Within r²SCAN, rhombohedral CrFrS2 (#166) (spins parallel) is found to have a magnetic moment of 0.75 μB per atom.

cubic AgRh7 (#225) (+2.4% biaxial strain in the (001) plane, other dimensions held) was studied in r²SCAN+rVV10, where its average DOS within approximately ±0.2 eV of the Fermi level equals 1.543 states/eV per atom, its elastic strain energy equals 26.80 meV atom⁻¹ and its average of the two in-plane principal stresses (tension taken as positive) equals 12.07 GPa.

MgLaAlO4 (Aem2) was studied in PBEsol, where its computed direct band gap equals 2.600 eV.

Within GW (G₀W₀@PBEsol), rhombohedral Al3GaBP5 (#160) (-0.5% biaxial strain in the (10-10) plane) is found to have a computed bandgap energy of 1.76 eV.

Within HSE06, Cs3ReO4 (I-42m) is found to have a mean atomic volume of 24.6 Å^3/atom.

trigonal Ta2Na2Se3S (#156) (+2% biaxial strain in the (0001) plane) was studied in HSE06, where its computed bandgap energy equals 0.92 eV.

brookite TiO2 (Pbca) (-0.75% biaxial strain in the (001) plane) was studied in PBEsol, where its directionally averaged hole effective mass (harmonic mean) equals 1.443 m₀, its elastic strain energy equals 1.346 meV atom⁻¹ and its average of the two in-plane principal stresses (tension taken as positive) equals -2.328 GPa. In the lab, unstrained TiO2 (anatase, I41/amd) shows a hole mass of 0.8 m_e (298 K).

rhombohedral HgLaSbS (#166) (-3.6% biaxial strain in the (0001) plane, other dimensions held) was studied in PBEsol, where its elastic strain energy equals 35.50 meV atom⁻¹ and its average of the two in-plane principal stresses (tension taken as positive) equals -6.037 GPa.